According to r2SCAN+rVV10, a free-standing (011) film of 8 cation layers cut from monoclinic (P21/c) HfO2 (with 1 H2O taken up on each face per 37 Å² cell) (remark: not checked against measurements) has an effective coordination number (ECoN) of cation layer 1, counted from the surface (average of the two surfaces) of 5.8, an effective coordination number (ECoN) of cation layer 2, counted from the surface (average of the two surfaces) of 6.7, an effective coordination number (ECoN) of cation layer 3, counted from the surface (average of the two surfaces) of 6.8 and an effective coordination number (ECoN) of cation layer 4, counted from the surface (average of the two surfaces) of 6.7.